Simulation summary

At the optB88-vdW on rev-vdW-DF2 geometries level, an ordered monolayer of the alkyne C6H10 (R-C≡CH → RCC* + ½ H2, R = butyl) on bare Ru(0001) (5.29 molecules per nm², 1 per cell) (remark: not checked against measurements; noisy by about 0.05 eV) shows a work function Φ of the uncoated substrate of 5.32 eV. According to RPBE, one adsorbed Ir atom at an A-type step (square microfacet) of Ir(111) with an alternating Ir–Zn step edge (remark: the adatom is metastable, as it's lower once it enters or rearranges the surface; the added element's arrangement is assumed) has a total-energy difference, adatom at the base of the step minus adatom on the terrace of -1.208 eV. According to hybrid DFT (HSE06), a substitutional Fe impurity at the Si site in quartz (SiO$_{2}$) (P3$_{2}$21) (charge -1, spin 5/2, about C2 symmetry, nucleus: O with 1 Si at 1.58 Å and 1 Fe at 1.84 Å, 1.84 Å from the atom with the most spin, mean of 2 alike) has an isotropic part of the ¹⁷O hyperfine tensor of -15.6 MHz, an anisotropic ¹⁷O hyperfine coupling constant b (A∥ = a + 2b) of -1.91 MHz, a ¹⁷O C$_{Q}$ of -3.33 MHz, a quadrupole asymmetry parameter of 0.42, a net spin within the atom's Voronoi cell of 0.164 electrons and an atomic s spin population ρ$_{s}$ (PAW sphere) of 0.009 electrons. At the DD-r2SCAN level, a substitutional Rh impurity at the Ga site in wurtzite GaN (lowest-energy structure taken separately for each charge) (remark: not checked against measurements) shows a minimum principal component of the elastic dipole tensor for q = 0 (positive = expansive) of 0.4 eV, a median of the three elastic dipole tensor eigenvalues for the defect with charge 0 (positive when the crystal tends to expand) of 8.1 eV and a largest principal value of the elastic dipole tensor in charge state 0 (positive for lattice expansion) of 8.1 eV. At the r2SCAN+rVV10//rev-vdW-DF2 level, CH3C(O)NCH adsorbed on Co(0001) (remark: the same calculation in rev-vdW-DF2 missed its lab check) shows a formation energy relative to CH$_{4}$(g), NH$_{3}$(g), H$_{2}$O(g) and H$_{2}$(g) of 3.77 eV. At the HSE06+rVV10 on r2SCAN+rVV10 geometries level, one chromium atom on an unsupported 1H-WSe$_{2}$ monolayer with a pair of selenium vacancies stacked directly above one another in the two faces (remark: the same calculation in r2SCAN+rVV10 missed its lab check; the top is a crossing of two electronic states) shows a ΔE$_{TS}$ for atom permeation, referenced to the gas-phase atom of 0.80 eV and an energy change from an adatom on the pristine sheet to the transition state for crossing the sheet of 1.55 eV. According to r2SCAN+rVV10, NiAl(110) + 1.1 Cl/nm² (adsorbed on the bare surface) (0.92 nm² surface cell) has a mean Bader charge (added Cl bonded to 1 Al and 2 Ni) of -0.73 e, a mean Cl-Ni bond length (added Cl bonded to 1 Al and 2 Ni) of 2.442 Å and a mean Cl-Al bond length (added Cl bonded to 1 Al and 2 Ni) of 2.317 Å. At the DFT (r2SCAN) level, substitutional Co in Zr (P6$_{3}$/mmc) shows a μ(Co) of 1.74 μ_B, a relaxation volume ΔV$_{rel}$ of -11.7 Å³ and a closest Co-Zr contact of 2.80 Å. According to DFT (r2SCAN), Sn on In's site next to a vacancy of O in InGaZnO4 (P2/m) (with its cations ordered, on the In site with 6 O neighbours at a mean 2.19 Å and the O site with 1 Ga + 3 In neighbours at a mean 2.15 Å, net spin 0 μB at charge +3 and 1 μB at charge +2, in a metastable form at charge +2) (remark: one charge is never the lowest (negative U); the pair isn't bound at some charges; one vibration describes it poorly; from an extrapolated curve; such values missed their lab check) has an electron–phonon coupling strength (Huang–Rhys factor) in charge state +2, from the geometry of charge state +3 of 38. According to PBEsol on rescaled r2SCAN geometries, a free-standing 3.07 nm thick (111) film of CoSi2 (Fm-3m) (30 atomic layers, both faces Si-terminated and cut 0.77 Å above the next Co layer) has a DOS at E$_{F}$ of 0.426 states/(eV atom). According to rev-vdW-DF2, the reaction CH3I* → CH3* + I* on Si-terminated TaSi2(10-12) has a TS C···I distance (bond cleavage) of 2.74 Å, a magnitude of the imaginary vibrational wavenumber at the saddle point, slab kept rigid of 279 cm-1, a Q$_{ads}$^TS (Bader, net) of -0.32 e and a ZPE correction to the forward barrier of -0.07 eV. At the DFT-PBEsol level, W$_{36}$Si$_{24}$N$_{40}$ as a non-crystalline solid (quenched from the melt) (remark: a learned potential made the glass) shows a typical nearest Si–Si distance of 2.66 Å, a typical distance from Si to its nearest W neighbor of 2.55 Å, a typical distance from Si to its nearest N neighbor of 1.78 Å, a typical nearest W–W distance of 2.69 Å, a typical distance from W to its nearest N neighbor of 2.02 Å and a typical nearest N–N distance of 2.63 Å.